First-principles data

rutile HfO2 in P42/mnm, -0.8% biaxial strain in the (001) plane
functional: GW (G0W0@PBE)
computed energy band gap: 5.8 eV
lab value: unstrained HfO2 (phase not stated): band gap = 5.68 eV (approximate value)

SiC7 in P-43m, +2% biaxial strain in the (001) plane, other dimensions held
functional: PET-MAD-S 1.6 (machine-learned potential)
strain energy: 15.28 meV atom⁻¹
mean in-plane stress σ_∥ (positive = tensile): 17.18 GPa

RbTlBi2O4 in C2
functional: PBE
average Tl-site bond length (6 nearest neighbors): 3.055 Å

WZ aluminum arsenide
functional: PBE
m_h* (harmonic average over directions): 0.292 m_0

InGaSe3 in R32
functional: MACE-MPA-0 (machine-learned potential)
B_0: 59 GPa

rutile-type tungsten dioxide
functional: r2SCAN
density of states N(E) averaged over approximately E_F ± 0.2 eV: 0.283 states/eV per atom

W2MoVS8 in Pmm2
functional: LDA
heat of formation: -1.1 eV atom⁻¹

Ni3Sn3Sb in Cm, under biaxial strain of +1.5% in the (100) plane
functional: PBE
density of states N(E) averaged over approximately E_F ± 0.2 eV: 0.467 states/eV per atom
strain energy: 3.794 meV atom⁻¹
mean in-plane stress σ_∥ (positive = tensile): 2.229 GPa

hexagonal nickel antimonide
functional: PBE
volumetric mass density: 8.541 g/cm^3
⟨d_NN⟩: 2.602 Å
lattice parameter a: 3.964 Å
unit cell dimension c: 5.155 Å
average Ni-site bond length (8 nearest neighbors): 2.615 Å
lab value: density = 8.23 g/cm³ (breithauptite, specific gravity), a = 3.942, c = 5.155 Å (breithauptite, niccolite type, 298 K, X-ray diffraction)

Na2HgFeF7 in Ima2
functional: PBE+U
maximum local spin moment: 4.420 μB

Co6ZrSiGe5 in P6mm, under biaxial strain of +3% in the (0001) plane
functional: LAK
strain energy: 22.09 meV atom⁻¹
mean in-plane stress σ_∥ (positive = tensile): 8.239 GPa

ordered Mg2Si0.5Ge0.5 in P4/mmm, +1.5% strain applied along the [100] axis
functional: PBE
lowest optical phonon frequency at Γ (imaginary shown as negative): 129.7 cm-1

SnBi in I-4m2, +1.2% biaxial strain in the (100) plane
functional: PBEsol
lowest optical phonon frequency at Γ (imaginary shown as negative): 39.64 cm-1

In3BP2As2 in R3m
functional: PBE+D3
density of states N(E) averaged over approximately E_F ± 0.2 eV: 0.037 states/eV per atom

ordered Sn0.25Si0.75O2 in C2, +1% strain applied along the [001] axis
functional: LDA
lattice parameter a: 7.006 Å
unit-cell edge length b: 6.952 Å
unit cell dimension c: 7.147 Å
volumetric mass density: 3.158 g/cm^3
⟨d_NN⟩: 1.645 Å
minimum first-shell distance around Si: 1.612 Å

ordered NaBiTe1.5Se0.5 in Imm2
functional: PBEsol
remark: doubtful: it includes the strain energy of another functional's geometry
heat of formation: -0.5 eV atom⁻¹